Computed values

With HSE06 (partly with r²SCAN force constants) + T-matrix and Boltzmann transport, we obtain for a Hf_C center in 3C-SiC [F-43m] (neutral, off-site Hf, vacancy–interstitial-like, defect concentration 1×10²⁰ cm⁻³) (remark: the same calculation in r2SCAN missed its lab check; may not be converged in the phonon mesh; from a small supercell, whose images affect the defect strongly) a reduction of the lattice thermal conductivity at 300 K of 77 % and an added thermal resistivity at 300 K of 6.2 m K/kW.